Simulation summary

| Formula | Space group | System | Method | Remark | Result |
|---|---|---|---|---|---|
| reaction Ni(CH2CHCH2)(Cp)* → Ni(CH2CHCH2)* + (Cp)* on Ni-terminated δ-Ni2Si(100) (axes b < a < c) precovered with 2.9 N(CH3)2 per nm² | - | in-plane cell area 1.05 nm² | rev-vdW-DF2 | this method missed its lab check on clean surfaces' barriers; the layer rearranges into a higher form than its reference, and a lower one may exist; an adsorbate's ring lies on the surface, and has nearly left its metal; the barrier may be too high, as the path starts above the reactants' lowest state | activation barrier relative to the adsorbed reactant 1.01 eV |
| an O vacancy holding one H in amorphous Ga-Sn-Zn oxide (Ga:Sn:Zn = 1:2:4) | - | mean over sites | r²SCAN | a learned potential made the glass; not checked against measurements; the RPA puts such levels lower in energy; some of its traps are shallow in r2SCAN, and may ionise in a larger cell; at some sites another trap is over 1 eV lower | (+/-) defect level below the bottom of the conduction band -0.57 eV; E_CBM − ε(+1/-1), with any energy-lowering hop made in each charge state -0.73 eV |
| Rh(Me-amd)(CO) + PH3 → RhH(Me-amd)(PH2)(CO) (oxidative addition, gas phase) | - | Me-amd: N,N'-dimethylacetamidinate | r2SCAN-D4//ωB97X-D3(BJ) | the same calculation in ωB97M-V missed its lab check on transition metals' reaction enthalpies; the bond is only partly broken in the product | enthalpy change of the reaction at 298 K -151.7 kJ mol⁻¹ |
| gaseous Fe(cod) | - | name: (1,5-cyclooctadiene)iron | ωB97M-V//ωB97X-D3(BJ) | spin-contaminated | E(cation//cation) − E(cation//neutral) -0.40 eV |
| Si0.5Ge0.5(100)-(2×1):H (one H bonded to each dimer atom) | - | band of the bend of SiH bonded to three Ge (2 modes per cell) at the reacting site before the step Si-H* + Hf(NEtMe)4 → Si-Hf(NEtMe)3* + HNEtMe, in-plane cell area of 1.2 nm² | r2SCAN+rVV10 | one random arrangement of the alloy | harmonic vibrational frequency (intensity-weighted average) 610 1/cm; harmonic wavenumber after deuteration (H → D) 454 1/cm |
| reaction Rh(acac)(cod)* → Rh(cod)* + acac* on Rh(111) precovered with 2.5 CH3 per nm² | - | 1.57 nm² cell, acac: acetylacetonate, cod: 1,5-cyclooctadiene | optB88-vdW//rev-vdW-DF2 | the same calculation in rev-vdW-DF2 missed its lab check on clean surfaces' barriers; the layer rearranges into a higher form than its reference, and a lower one may exist; the search may have missed a lower arrangement of the layer; DFT didn't follow the whole path | activation barrier relative to the adsorbed reactant 0.54 eV |
| gallium(III) nitride | - | Ga-site B complexed with Ga-site Ca, μ_tot(q = +1) = 2 μB, μ_tot(q = 0) = 1 μB | HISS | the same atoms are lower as another defect; such values missed their lab check | vertical luminescence energy for conduction-band electron capture, initial defect charge +1 2.90 eV; vertical optical transition energy for hole ionization at q = +1 1.15 eV |
| aqueous oxidation of the Ge-Ge bond of Ge(OGeH3)(GeH3)2-GeH3 (a cluster model of germanium under its native oxide) by H2O2 | - | 3 additional explicit water molecules, 1 M etchant, stepwise oxidation, alternative to the lowest pathway found | r2SCAN-D4/SMD//B3LYP-D4 | this method missed its lab check; ωB97M-V's barriers for Ge and SiGe are far above those from measured etch rates | Gibbs energy of activation at 25 °C taken as the largest increase from the reactants or any preceding minimum 114.8 kJ mol⁻¹ |
| clean Ru(0001) surface | - | band of the antisymmetric Ru-C stretch of C bonded to two C and four Ru (mixed with the antisymmetric Ru-C stretch of CH bonded to two C and two Ru; one mode per cell) at the reacting site after the step RuCp2 → C10H9Ru* + H* (RuCp2 dissociates at a C-H bond of a ring), in-plane cell area of 1.0 nm² | GGA-PBEsol | such values missed their lab check in r2SCAN+rVV10; the product may have lower forms | vibrational frequency in the harmonic approximation 470 1/cm |
| a-InGaZnO (In:Ga:Zn = 1:1:2) | - | Zn atom (neighbours O at 1.91, 1.98 and 2.05 Å; nearest metal In at 3.00 Å; 2.16 Å from the defect) at an O vacancy with one H 4.7 Å away (charge 0; as H on metal; the missing O was bonded to 1 In and 2 Zn; the metals nearest to the vacant site are In at 1.6 Å, Zn at 2.2 Å, Zn at 2.4 Å, Zn at 3.1 Å and Ga at 3.4 Å) | r²SCAN | not checked against measurements; a learned potential made the glass; it may ionize in a larger cell; the isotropic part lacks core polarization; this form is never the stable one in HSE06 | a_iso(⁶⁷Zn) 92.0 MHz; ⁶⁷Zn hyperfine coupling Axx (smallest-magnitude principal value) 86.0 MHz; principal ⁶⁷Zn HFCC (middle in magnitude) 89.0 MHz; ⁶⁷Zn hyperfine tensor eigenvalue of greatest magnitude 102 MHz |
| bare Pt(111) | - | C atom (in C5MoO5; bonded to O and Mo, and to Pt of the surface; one of 3 alike) of reacted Mo(CO)6 (split into C5MoO5 (on Pt) and CO (on Pt)), coverage 0.94 per nm² | PBEsol ΔSCF on r2SCAN+rVV10 geometries | not checked against measurements; other products may be lower | C 1s core-level shift (work function of the adsorbate-free surface added) with respect to C bound to O and Mo in gaseous molybdenum hexacarbonyl -2.17 eV |
| the aqueous cleavage of the Hf-O bond of Hf(OH)3-OAl(OH)2(H2O) (a cluster model of doped or mixed HfO2) by F⁻ | - | 3 further explicit waters, etchant at 1 mol/L, a path on which the metal first binds the new group | ωB97M-V/SMD//B3LYP-D4 | this method missed its lab check; includes the metal's uptake of water; the metal may hold too few waters; forms with a further bridge, which can be much lower, were left out | Gibbs free energy of TS2 (Hf–O bond cleavage) relative to the separated reactants at 25 °C -50.8 kJ mol⁻¹ |
| an extra Sn atom in porous organosilicate glass (SiCOH) with two methyl groups to three Si | - | charge +2, Fermi level at mid-gap, mean over cells' lowest sites | DD-PBE0 on r2SCAN geometries | not checked against measurements; the glass is a bond-switching model | insertion energy relative to an isolated Sn atom -0.37 eV |
| first intermediate in the aqueous cleavage of the Zr-O bond of Zr(OSiH3)2(OH)-OSiH3 (a cluster model of a silicate of Zr) by HCl | - | 3 further explicit waters, etchant at 1 mol/L, its parts already together, a path on which the metal first binds the new group; at this point: with the bond whole and a new group other than water on the metal | ωB97M-V/SMD//B3LYP-D4 | - | Wiberg bond order between the central Zr and the leaving O 0.83; IAO-derived charge of the zirconium center 1.62 e; partial charge on the leaving oxygen from intrinsic atomic orbital analysis -0.93 e; Wiberg index of the Zr–Cl bond just formed 0.57 |
| Hf0.5Zr0.5O2:S in the polar Pca21 orthorhombic phase, 1.56% anion-site substitution | - | zero external stress, single Hf16Zr16O63S SQS cell, concerted ferroelectric switching by O migration across the cation layers via Pbcm | r²SCAN | not checked against measurements | ΔEsw (switching barrier) 143.5 meV per formula unit; energy of the polarization-reversed state with respect to the starting state, for a fixed dopant arrangement 0.9 meV per formula unit; Ps = ΔP/2 along the c axis 65.7 μC cm⁻² |
| amorphous In-Ga-Zn oxide (In:Ga:Zn = 2:3:1) | - | Ga atom (bonded to 4 O; 3.61 Å from the defect) at an O vacancy holding two H (charge 0; as two H on metals; the missing O was bonded to 1 In and 2 Ga; nearest metals In at 1.9 Å, Ga at 2.0 Å, Ga at 2.5 Å, Ga at 3.2 Å and Ga at 3.6 Å) | r²SCAN | such values missed their lab check; a learned potential made the glass; includes a lasting rearrangement of the glass | gallium-71 quadrupolar coupling C_Q -15.2 MHz; electric field gradient asymmetry parameter 0.37 |
| beta-silicon nitride | - | Si-site Al complexed with Si on the N site, N site with 3 Si ligands, mean bond length 1.73 Å, net spin moment 0 μB when the charge is +2 and 1 μB when it is +1 | HISS | it has rearranged away from the named sites; one charge is never the lowest (negative U); such values missed their lab check | vertical luminescence energy for conduction-band electron capture, initial defect charge +2 2.63 eV; vertical photoionization energy for electron emission from charge state +1 6.28 eV; classical (Franck-Condon) emission energy for radiative hole capture at charge +1 0.34 eV; vertical optical transition energy for hole ionization at q = +2 3.99 eV |
| an O vacancy near the interface of GeO2 on Ge(001) | - | 4.8 Å into the amorphous GeO2 from interface 1, at a site bonded to 2 Ge, Fermi level at the VBM of Ge, against O2 molecules | HSE | one site in one model; not converged with the cell's size; not checked against measurements | formation energy of the defect with charge q = +2 5.29 eV |
| thermal ALD of CuAl on Al/Cu-terminated η2-CuAl(001) (axes b < c < a) from Cu(hfac)2, then Al(N(CH3)2)3, then H2 | - | doses: 10 Pa for 2 s then 100 Pa for 10 s then 100 Pa for 10 s, with 5 s purges, hfac: hexafluoroacetylacetonate | a mean-field microkinetic model on optB88-vdW//rev-vdW-DF2 (worse than guessing on published processes) | this model missed its lab check; the precursor already loosens a ligand as it lands; the model has no sink for the precursor's carbon, so any that stays limits growth; saturation is unsure, as dense layers rebuild the surface; no growth of CuAl, with solid Al2O3 favoured; that may be false, as this functional puts deposition too far uphill; the co-reactant alone keeps depositing its own metal | net Al growth per cycle at 100 °C 0.00 atoms/nm²; net Cu growth per cycle at 100 °C 0.00 atoms/nm²; net Al growth per cycle at 200 °C 0.00 atoms/nm²; net Cu growth per cycle at 200 °C 0.00 atoms/nm²; net Al growth per cycle at 300 °C 0.00 atoms/nm²; net Cu growth per cycle at 300 °C 0.00 atoms/nm² |
| pristine AlN (10-10) facet | - | surface Al atom (bonded to 3 N, and to N of the adsorbate; level with the adsorbate-free surface's top heavy atom; one of 2 alike) beside reacted HfCp(NMe2)3 (split into C9H17HfN2 (on Al and N) and C2H6N (on Al)), surface coverage 0.59 nm⁻² | r2SCAN on r2SCAN+rVV10 geometries | other products may be lower | net Bader charge of the aluminum atom in the ground state 2.39 e; Bader charge on core-ionised Al, counting the hole's positive charge 2.65 e |
| HZO | Pc, #7 | Hf-site Y complexed with an O-site vacancy, ordered alloy, lowest-energy configuration for each charge state | r²SCAN | not checked against measurements | Ω_rel for q = -1 with EF at the valence-band maximum 5.2 Å³; charge-state -1 relaxation volume, Fermi level pinned to the conduction band edge 3.1 Å³; linear strain dependence of the formation energy under in-plane biaxial tension on (001), defect charge -1, Fermi level pinned at the valence band edge -101 meV/%; strain coefficient of the formation energy for uniaxial stress along [100], tension positive, charge state q = -1, EF = VBM 0 meV/% |
| amorphous Ga-Zn oxide (Ga:Zn = 5:1) | - | O atom (bonded to 3 Ga; to 2 Ga without the defect; 2.85 Å from the defect) at interstitial H (charge -1; as a hydroxyl; nearest metals Ga at 2.4 Å, Ga at 2.6 Å, Ga at 2.7 Å, Zn at 3.0 Å and Ga at 3.2 Å) | HSE06 on r2SCAN geometries | such values missed their lab check; a learned potential made the glass; metals trap two of the electrons | ¹⁷O QCC (C_Q) 5.42 MHz |
| 4H-silicon carbide | - | C-site Ir, 4H polytype, C k site, charge state -1, Ir relaxed off-site, free-carrier scattering neglected, defect concentration 1×10²⁰ cm⁻³ | r2SCAN + T-matrix and Boltzmann transport | this method missed its lab check on dopants that give free carriers; the defect's scattering is probably a little low | mean phonon relaxation rate due to defect scattering at 2 THz 6.6 ns⁻¹; mean phonon relaxation rate due to defect scattering at 3 THz 200 ns⁻¹; mean phonon relaxation rate due to defect scattering at 4 THz 590 ns⁻¹; mean phonon relaxation rate due to defect scattering at 6 THz 94 ns⁻¹; mean phonon relaxation rate due to defect scattering at 8 THz 110 ns⁻¹; mean phonon relaxation rate due to defect scattering at 12 THz 130 ns⁻¹ |
| gaseous HfCl2(OEt) | - | name: dichloro(ethoxo)hafnium | G0W0@ωB97X-D3(BJ)//ωB97X-D3(BJ) | not checked against measurements | EB of occupied level 13 (numbered from the HOMO, degenerate levels grouped) 16.8 eV; EB of occupied level 14 (numbered from the HOMO, degenerate levels grouped) 20.9 eV; EB of occupied level 15 (numbered from the HOMO, degenerate levels grouped) 24.3 eV; EB of occupied level 16 (numbered from the HOMO, degenerate levels grouped) 24.5 eV; EB of occupied level 17 (numbered from the HOMO, degenerate levels grouped) 30.8 eV |
| amorphous Si2N2O with 1.7 NH2, 3.4 OH and 3.4 NH per nm² | - | surface O atom (bonded to H and Si, and to Hf of the adsorbate; donating an H bond to O; 1.1 Å below the adsorbate-free surface's top heavy atom) beside intact adsorbed Hf(NMe2)4, coverage 0.85 per nm² | r2SCAN on r2SCAN+rVV10 geometries | one small patch, and a learned potential made the glass; the surface is metastable, as it has a lower form | net Bader charge of the oxygen atom in the ground state -1.48 e; Bader charge on core-ionised O, counting the hole's positive charge -1.09 e |
| ferroelectric Pca2_1 Hf0.5Zr0.5O2(001) film sandwiched between Ti-terminated TiN(111) electrodes under short-circuit conditions | - | 8 cation planes thick, ordered alloy, rock-salt TiN strained to fit the film, abrupt single-domain model, polarization counted from cubic fluorite, with Sc in place of all the outermost cations and 1/2 O removed for each outermost cation at its top interface, polarized away from the top interface | PBEsol with a finer k-mesh on r2SCAN+rVV10 geometries | the same calculation in HSE06 missed its lab check; the film became distorted at an interface | conduction-band offset from the electrode Fermi level (P away from the interface) 1.77 eV; conduction-band offset from the electrode Fermi level (P toward the interface) 0.29 eV; Φp (P pointing away from the interface) 2.25 eV; hole barrier height for polarization directed toward the interface 3.73 eV |
| decomposition CH3NC(CH2)NCH2* → CH3NC(CH2)N* + CH2* on θ-CuAl2(101) with Al/Cu termination | - | - | harmonic transition-state theory on r2SCAN+rVV10//rev-vdW-DF2 | the same calculation in rev-vdW-DF2 missed its lab check on barriers | log10 of the forward rate constant in s⁻¹ at 200 °C 1.1; log10 of the forward rate constant in s⁻¹ at 300 °C 3.3; log10 of the forward rate constant in s⁻¹ at 400 °C 4.9 |
| (001)-oriented monoclinic ZrO2 after surface hydroxylation (7.5 × 10¹⁴ OH/cm² in bridging sites) | - | C atom (in C6H16HfN2; bonded to 3 H and C; C-C 1.52 Å) of the adsorbed product of the step O-H* + O-Hf(NEtMe)3* → (O)2Hf(NEtMe)2* + HNEtMe (earlier: Hf(NEtMe)4 binds at O-H and loses NEtMe as HNEtMe), surface coverage 0.93 nm⁻² | HSE06 ΔSCF on r2SCAN+rVV10 geometries | its lab check passed, but had no case like this; the product may have lower forms | C 1s binding energy (referenced to the vacuum level of the adsorbate-free surface, calibrated to one measured line) 290.17 eV |
| a-InGaZnO (In:Ga:Zn = 3:2:1) | - | O atom (neighbours Ga at 1.85 Å (which has 5 O), In at 2.08 Å (6 O), In at 2.15 Å (6 O)), non-defective cell, melt-quench realization 7, spectrum broadened by 1 eV, photon energies calibrated using the experimental ZnO peak | LAK with a full core hole on r2SCAN geometries | not checked against measurements; a learned potential made the glass | O K-edge XAS peak cross-section (1st of 3 peaks) 0.94 Mb; σ_peak (O K-edge, 2nd of 3 peaks) 0.87 Mb; absolute height of the 3rd of 3 oxygen K-edge absorption peaks 0.36 Mb |
| glassy GeSe2 | - | one N2 molecule, single-cell bottleneck, center-to-nearest-atom distance 2.4 Å in the pristine glass, closest approach 2.90 Å between N and Se | r2SCAN+rVV10 | not checked against measurements; a learned potential made the glass; counted from a lower form of the glass; the top is approximate, as no saddle converged | ETS − E_min for diffusion (TS: highest point of the easiest path through the glass, min: lowest-energy site) 1.07 eV |
| non-crystalline In2O3 | - | O atom (bonded to 4 In at 2.14 to 2.20 Å), sample 6, generated by quenching, no defect introduced | r2SCAN with semicore states | such values missed their lab check; a learned potential made the glass | ¹⁷O QCC (C_Q) 1.43 MHz |
| Ag at the Σ5 (001) twist grain boundary in bcc Mo | - | substituting for Mo 0.4 Å from the boundary plane, one solute atom per 0.99 nm² | r²SCAN | this method missed its lab check | segregation energy relative to a substitutional site in bulk Mo (negative = favorable segregation) -0.80 eV |